Calculated properties

| compound | space group | expt. | functional | remark | formation energy [eV/atom] |
|---|---|---|---|---|---|
| Pt4CuZn3 | I4/mmm | - | SOGGA | doubtful: it includes the strain energy of another functional's geometry | -0.5 |
| Ga2SiSe | I-42d | - | DFT (r2SCAN) | - | -0.3 |
| CaMgPd2Si2 | P-3m1 | - | mBEEF | doubtful: it includes the strain energy of another functional's geometry | -0.7 |
| TaV5C4 | P4/m | - | SCAN | doubtful: it includes the strain energy of another functional's geometry | -0.3 |
| AgBiTe2 | R3m | - | vdW-DF3-opt2 | doubtful: it includes the strain energy of another functional's geometry | 0.1 |
| LuInCr2O8 | P-3m1 | - | DFT (r2SCAN) | - | -2.1 |
| LaZn2GaAl | Imm2 | - | AM05 | doubtful: it includes the strain energy of another functional's geometry | -0.5 |
| LiF2H | R-3m | formation enthalpy = -225.22 kcal/mol, or -2.4416 eV/atom (298 K) | DFT (r2SCAN) | - | -2.5 |